formula, space group, case, method, remark, result
β-Si3N4(0001) with 6.0 NH2 and 6.0 NH per nm², -, "band of the C-H stretch of CH bonded to two C and Ru (5 modes per cell) at the reacting site after the step N-H* + RuCp2 → N-Ru(C5H5)* + CpH, 1.5 nm² cell", r2SCAN+rVV10, such values missed their lab check in r2SCAN+rVV10; the product may have lower forms, intensity-weighted mean harmonic frequency 3203 cm-1; anharmonic frequency (Morse estimate) 3075 cm-1; harmonic vibrational frequency upon H-to-D isotopic substitution 2373 cm-1
alpha-cristobalite SiO2 (101) surface carrying 4.9 × 10¹⁴ single silanols/cm², -, "band of the bend of OH bonded to Hf and Si (mixed with the wag of NH2 bonded to Hf and N; one mode per cell) at the reacting site after the step O-HfCl3* + N2H4 → O-HfCl2(NHNH2)* + HCl (earlier: HfCl4 binds at O-H and loses Cl as HCl), simulation cell of 1.6 nm²", PBEsol, such values missed their lab check in r2SCAN+rVV10; another conformer than in r2SCAN+rVV10; the product may have lower forms, harmonic frequency ω 1054 cm-1
tetragonal HfSiO4, I4_1/amd, "B-on-Si substitution adjacent to a P-on-Si substitution, charge 0, Cs symmetry, local vibrational mode: the 4th highest of 6, in a phonon gap", r2SCAN, "its lab check passed, but had no case like this", harmonic frequency ω 783 cm-1; harmonic local-mode frequency with boron-10 substituted for the defect's boron-11 atom 809 cm-1
baddeleyite-type HfO2, -, "Si-on-Hf substitution adjacent to a Cu interstitial, charge +2, C1 symmetry, local vibrational mode: the only one, mainly a stretch of O-Si", PBEsol at r2SCAN's lattice, "its lab check passed, but had no case like this; may lie within the host's longitudinal optical band", harmonic frequency ω 827 cm-1
(2×1)-reconstructed Si(100) surface with each dimer capped by one OH and one H and all OH on the same side of the row, -, "band of the skeletal bend at Mo bonded to four O (mixed with the motion of the slab's own bonds; one mode per cell) at the reacting site after the step O-H* + O-MoO2Cl* → (O)2MoO2* + HCl (earlier: MoO2Cl2 binds at O-H and loses Cl as HCl), simulation cell of 1.2 nm²", r2SCAN+rVV10, "the product may have lower forms; less sure, as it couples to atoms that were held", harmonic frequency ω 337 cm-1; harmonic vibrational frequency upon H-to-D isotopic substitution 337 cm-1
bare (0001)-oriented Ru, -, "band of the antisymmetric Ru-N stretch of N bonded to C and three Ru (2 modes per cell) at the reacting site after the step NMe2* → NMe* + CH3* (earlier: NMe2 is adsorbed alone), simulation cell of 1.0 nm²", r2SCAN+rVV10, such values missed their lab check in r2SCAN+rVV10; the product may have lower forms, intensity-weighted mean harmonic frequency 480 cm-1; harmonic vibrational frequency upon H-to-D isotopic substitution 461 cm-1
amorphous InGaZnO4 with 6.9 OH per nm², -, "band of the rock of CH3 bonded to C (mixed with the twist of CH2 bonded to C and Zn; the lower in wavenumber of 2 such; 2 modes per cell) at the reacting site after the step O-H* + ZnEt2 → O-ZnEt* + C2H6, 1.2 nm² cell", PBEsol, "such values missed their lab check in r2SCAN+rVV10; one small patch, and a learned potential made the glass; the product may have lower forms", intensity-weighted mean harmonic frequency 923 cm-1